Simulation summary

the elementary step MoO2Br2* → MoOBr2* + O* on B-covered Mo(110) with 23.2 preadsorbed B atoms per nm² (periodic surface cell of 1.12 square nanometres) was studied in harmonic transition-state theory on RPBE//rev-vdW-DF2 (remark: may be too fast, as any rise to the separated fragments isn't counted), where its base-10 logarithm of the reactive sticking coefficient at 300 °C equals -3.7. the reaction Ir(EtCp)(cod)* → Ir(cod)* + (EtCp)* on Ir(211) precovered with 7.7 NH per nm² (1.82 nm² cell, cod: 1,5-cyclooctadiene) was studied in harmonic transition-state theory on optB88-vdW//rev-vdW-DF2 (remark: the same calculation in rev-vdW-DF2 missed its lab check on clean surfaces' barriers; the saddle has no imaginary mode on a rigid slab; any barrier to entering the layer is left out; DFT didn't follow the whole path; may be too fast, as any rise to the separated fragments isn't counted), where its log10 of the reactive sticking coefficient at 300 °C, neglecting site blocking by the layer equals -3.4. the reaction Rh(C2H4)2(Cp)* → Rh(C2H4)2* + (Cp)* on Rh(111) precovered with 10.2 O per nm² (periodic surface cell of 1.57 square nanometres) was studied in harmonic transition-state theory on optB88-vdW//rev-vdW-DF2 (remark: the same calculation in rev-vdW-DF2 missed its lab check on clean surfaces' barriers; the barrier may be too high, as the path starts above the reactants' lowest state; DFT didn't follow the whole path; may be too fast, as any rise to the separated fragments isn't counted), where its log10 of the reactive sticking coefficient at 300 °C, neglecting site blocking by the layer equals -5.5. the reaction (CH3)2NNH2* → N(CH3)2* + NH2* on Ru(0001) precovered with 1.3 dmpd per nm² (1.59 nm² cell, dmpd: 2,4-dimethylpentadienyl) was studied in harmonic transition-state theory on rev-vdW-DF2 (remark: this method missed its lab check on clean surfaces' barriers; any barrier to entering the layer is left out; may be too fast, as any rise to the separated fragments isn't counted), where its log10 of the reactive sticking coefficient at 300 °C, neglecting site blocking by the layer equals 0.0.